## HF adsorbed on the clean GaN(10-10) surface, coverage 1.01 per nm², reacted: split into F (on Ga) and H (on N), 1 F-H bond opened
r²SCAN+rVV10 results
nonlocal dispersion term of the adsorption energy: -0.07 eV

## wurtzite GaN with Mg on 8.33% of the cation sites and Ge on 8.33% of the cation sites, stress-free, one quasi-random Ga40Mg4Ge4N48 cell, single domain
DFT-LDA results
remark: not checked against measurements
elastic constant C11: 348 GPa
elastic constant C12: 133 GPa
elastic constant C13: 98 GPa
elastic constant C33: 377 GPa
elastic constant C44: 91 GPa